When B1 TiC is calculated with r²SCAN (remark: not checked against measurements), the (ħω_p)² is 14.6 eV².